[r2SCAN+rVV10] Ca3GdSb3 [Cc], 155Gd Mössbauer resonance: Gd isomer shift relative to the SmPd3 source = 0.50 mm/s, signed quadrupole coupling constant (QCC) of Gd = -1.55 mm/s, V_zz at the Gd nucleus = -3.53 ×10²¹ V/m², EFG asymmetry parameter η at the Gd site = 0.37
[r2SCAN meta-GGA] Ba2GdCu3O7 [Pmmm], 155Gd Mössbauer spectrum: Gd isomer shift relative to the SmPd3 source = 0.54 mm/s, signed quadrupole coupling constant (QCC) of Gd = -2.85 mm/s, V_zz at the Gd nucleus = -6.48 ×10²¹ V/m², EFG asymmetry parameter η at the Gd site = 0.51
[r2SCAN meta-GGA] GdCoC2 [Amm2], 155Gd Mössbauer resonance: Gd isomer shift relative to the SmPd3 source = 0.52 mm/s, signed quadrupole coupling constant (QCC) of Gd = -2.76 mm/s, V_zz at the Gd nucleus = -6.26 ×10²¹ V/m², EFG asymmetry parameter η at the Gd site = 0.60
[r2SCAN meta-GGA] gadolinium calcium oxyborate [Cm], 155Gd Mössbauer resonance: Gd isomer shift relative to the SmPd3 source = 0.53 mm/s, signed quadrupole coupling constant (QCC) of Gd = -7.93 mm/s, V_zz at the Gd nucleus = -18.0 ×10²¹ V/m², EFG asymmetry parameter η at the Gd site = 0.62
[r2SCAN meta-GGA] LaGd2Mg3CdIn2 [Amm2], 155Gd Mössbauer resonance: Gd isomer shift relative to the SmPd3 source = 0.41 mm/s, signed quadrupole coupling constant (QCC) of Gd = -4.79 mm/s, V_zz at the Gd nucleus = -10.9 ×10²¹ V/m², EFG asymmetry parameter η at the Gd site = 0.73
[r2SCAN+rVV10] Gd6BCl12 [R-3], 155Gd Mössbauer resonance: Gd isomer shift relative to the SmPd3 source = 0.53 mm/s, signed quadrupole coupling constant (QCC) of Gd = -2.96 mm/s, V_zz at the Gd nucleus = -6.73 ×10²¹ V/m², EFG asymmetry parameter η at the Gd site = 0.69
[r2SCAN meta-GGA] GdAu2Zn3 [P6/mmm], 155Gd Mössbauer resonance: Gd isomer shift relative to the SmPd3 source = 0.51 mm/s, signed quadrupole coupling constant (QCC) of Gd = 6.05 mm/s, V_zz at the Gd nucleus = 13.7 ×10²¹ V/m², EFG asymmetry parameter η at the Gd site = 0.00
[r2SCAN meta-GGA] Gd2Te4O11 [C2/c], 155Gd Mössbauer resonance: Gd isomer shift relative to the SmPd3 source = 0.56 mm/s, signed quadrupole coupling constant (QCC) of Gd = 3.11 mm/s, V_zz at the Gd nucleus = 7.06 ×10²¹ V/m², EFG asymmetry parameter η at the Gd site = 0.97